DFT results

Task: estimate the vdW-DF result for rhombohedral InCdPSe (R3m).
Answer: harmonic mean of the directional hole effective masses 0.137 m_e

Q: What does r2SCAN+D4 give for a nanosheet of hexagonal Te2Se (P63mc) (2L)?
A: The harmonic mean of the directional hole effective masses is 1.067 m_e.

Q: What does DFT-r2SCAN give for orthorhombic CdPb4Te2S3 (Immm)?
A: The harmonic mean of the directional hole effective masses is 0.171 m_e.

Q: What does r2SCAN+D3(BJ) give for ScSb3Se4Te2 (Pm)?
A: The harmonic mean of the directional hole effective masses is 0.216 m_e.

Task: estimate the r2SCAN+D4 result for monoclinic AlPS4 (C2/m).
Answer: harmonic mean of the directional hole effective masses 1.155 m_e

Q: What does SG4 give for monoclinic Be4SiC3N8 (C2)?
A: The harmonic mean of the directional hole effective masses is 0.702 m_e and the formation energy referenced to the I-42d phases of BeCN2 and BeSiN2 is 71.73 meV/atom.

Task: estimate the DFT-PBEsol result for cubic rubidium magnesium cadmium fluoride (Rb2MgCdF6) (Fm-3m) (remark: doubtful).
Answer: harmonic mean of the directional hole effective masses 6.741 m_e

Q: What does AM05 give for monoclinic Zn3STeSe (Cc)?
A: The harmonic mean of the directional hole effective masses is 0.262 m_e.

Task: estimate the DFT-PBEsol result for tetragonal cesium potassium palladium hydride (CsKPdH2) (I4mm).
Answer: harmonic mean of the directional hole effective masses 1.720 m_e, arithmetic mean of the Voigt and Reuss shear moduli 5.67 GPa, Hill Young's modulus EH 14.96 GPa, elastic stiffness constant C11 28.33 GPa and elastic stiffness constant C12 13.37 GPa

Q: What does r2SCAN+D3(BJ)-ATM give for a nanosheet of orthorhombic indium sulfide (In2S3) (Pbam) (2L)?
A: The harmonic mean of the directional hole effective masses is 0.584 m_e.

Task: estimate the DFT-HSE06 result for monoclinic cesium silver gold iodide (Cs3AgAuI) (C2/c) (remark: doubtful).
Answer: harmonic mean of the directional hole effective masses 1.121 m_e

Task: estimate the DFT-r2SCAN result for rhombohedral strontium calcium nickel sulfide (Sr5Ca3Ni2S12) (R32) (remark: doubtful: two programs disagree under PBEsol).
Answer: harmonic mean of the directional hole effective masses 0.768 m_e

Q: What does rev-vdW-DF2 give for a nanosheet of hexagonal zirconium selenide (ZrSe2) (P63mc) (3L) (remark: doubtful: the gap is so narrow that the bands may be inverted)?
A: The harmonic mean of the directional hole effective masses is 0.176 m_e.

Task: estimate the SCAN+rVV10 result for Ga2Al2NP3 (P3m1).
Answer: harmonic mean of the directional hole effective masses 0.335 m_e

Q: What does DFT-PBEsol give for orthorhombic CdRbKSiS4 (I222)?
A: The harmonic mean of the directional hole effective masses is 0.841 m_e.

Task: estimate the DFT-PBEsol result for tetragonal francium lithium mercury selenide (FrLiHgSe2) (I-4m2).
Answer: harmonic mean of the directional hole effective masses 0.295 m_e, arithmetic mean of the Voigt and Reuss shear moduli 15.06 GPa, Hill Young's modulus EH 37.72 GPa, elastic stiffness constant C11 54.75 GPa, elastic stiffness constant C12 10.57 GPa and elastic stiffness constant C13 16.19 GPa

Task: estimate the LDA+SOC result for trigonal TeAsCl (P3m1).
Answer: harmonic mean of the directional hole effective masses 0.516 m_e

Q: What does DFT-r2SCAN give for tetragonal Zn4STe3 (I-42m)?
A: The harmonic mean of the directional hole effective masses is 0.267 m_e.

Q: What does DFT (LDA) give for a nanosheet of monoclinic Ga3InSe3S (Pm) (1-layer-thick film) (remark: doubtful)?
A: The harmonic mean of the directional hole effective masses is 5.330 m_e.

Task: estimate the r2SCAN+rVV10 result for tetragonal copper molybdenum tungsten selenide (Cu4MoWSe8) (I-4m2) (remark: doubtful).
Answer: harmonic mean of the directional hole effective masses 0.707 m_e

Task: estimate the rVV10 result for rhombohedral ZnCaAsCl (R-3m).
Answer: harmonic mean of the directional hole effective masses 0.284 m_e, arithmetic mean of the Voigt and Reuss shear moduli 20.87 GPa, Hill Young's modulus EH 52.43 GPa, elastic stiffness constant C11 88.88 GPa and elastic stiffness constant C12 29.15 GPa

Task: estimate the v2-sregTM result for a nanosheet of triclinic AgBSe2 (P-1) (1-layer-thick film).
Answer: harmonic mean of the directional hole effective masses 1.903 m_e

Task: estimate the DFT (LDA) result for trigonal ScSiTe3 (P-31m).
Answer: harmonic mean of the directional hole effective masses 0.282 m_e

Task: estimate the r2SCAN+D3(BJ) result for tetragonal SbH4I (P4/nmm).
Answer: harmonic mean of the directional hole effective masses 0.783 m_e, arithmetic mean of the Voigt and Reuss shear moduli 8.26 GPa, Hill Young's modulus EH 21.13 GPa, elastic stiffness constant C11 27.46 GPa, elastic stiffness constant C12 4.13 GPa and elastic stiffness constant C13 14.60 GPa

Task: estimate the r2SCAN+D3(BJ) result for hexagonal SrHOBr (P63mc).
Answer: harmonic mean of the directional hole effective masses 1.365 m_e

Q: What does rVV10 give for a nanosheet of monoclinic Zr4S7Se (Cm) (3L)?
A: The harmonic mean of the directional hole effective masses is 0.270 m_e.

Q: What does mBEEF give for orthorhombic CaSrSeS3 (Aem2)?
A: The harmonic mean of the directional hole effective masses is 0.536 m_e and the formation energy referenced to the P4/nbm phases of SrCaSe4 and SrCaS4 is 11.58 meV/atom.

Task: estimate the DFT-r2SCAN result for trigonal Cd6K3Rb3AsP5 (P31m).
Answer: harmonic mean of the directional hole effective masses 0.121 m_e and formation energy referenced to the P-3m1 phases of RbKCd2P2 and RbKCd2As2 0.794 meV/atom

Q: What does r2SCAN+SOC give for tetragonal cesium thallium niobium telluride (CsTl2NbTe4) (I-42m) (remark: doubtful)?
A: The harmonic mean of the directional hole effective masses is 0.815 m_e.

Task: estimate the DFT-HSE06 result for cubic intermetallic NaNbRhIn (F-43m) (remark: doubtful).
Answer: harmonic mean of the directional hole effective masses 0.391 m_e

Q: What does r2SCAN+D3(BJ)-ATM give for monoclinic potassium strontium cadmium oxide (K2SrCd2O4) (C2/m) (remark: doubtful)?
A: The harmonic mean of the directional hole effective masses is 1.805 m_e.

Task: estimate the SCAN+rVV10 result for Ge2TiSiO8 (Pmmm).
Answer: harmonic mean of the directional hole effective masses 1.521 m_e